DFT results

When the (110) surface of rock-salt TiN (space group Fm-3m) (6.0 Å film) is calculated with rVV10, the DOS within ~0.2 eV of E_F is 0.579 states/eV per atom. We ran DFT-PBEsol on the (110) surface of C (space group Fd-3m) (7.5 Å film, hydrogen-capped) and found that its ionization potential is 3.21 eV. When Hg2ZnTe3 (space group P1) is calculated with DFT-PBEsol, the calculated HOMO-LUMO gap is 0.000 eV. We ran PBE+D3(BJ) on LaB6 (space group Pm-3m) (remark: doubtful) and found that its DOS within ~0.4 eV of E_F is 0.132 states/eV per atom. When the neutral point defect Te(Hf) in a sheet of Hf2ZrS4Te2 (36-atom simulation cell) is calculated with DFT-r2SCAN, the ionization potential is 5.92 eV. When a (100) slab of FeCo2Ni2 (around 11 Å in thickness, indices relative to the ordered structure's axes, outermost Co exchanged for Pt) is calculated with DFT-r2SCAN, the WF is 5.21 eV. We ran DFT-r2SCAN on the point defect Y(La) (12-fold site) in La2Ti2O7 (space group Cmc21) (site fraction 1/8) and found that its substitution energy is -0.16 eV. We ran PET-OMAD-S (machine-learned potential) on ZrNF (space group P21/c) and found that its V/N is 12.5 Å³ per atom. When Sb2S3 (space group C2/m) is calculated with PBE+D3(BJ), the calculated band gap E_g is 0.78 eV. Measurements on Sb2S3 (Pnma) find a band gap of 1.68 eV. We ran DFT-PBEsol on the RuMo(11-20) surface (space group R-3m) (5.5 Å slab) and found that its WF is 4.10 eV. We ran DFT-PBEsol on Sn2GeSeTe2 (space group P3m1) and found that its min. optical phonon freq. at Γ (imag. as negative) is 52.40 cm⁻¹. When the AgCuIn2S4(100) surface (space group I-4) (14.0 Å slab) is calculated with PBE+D3(BJ), the ionization potential is 4.98 eV.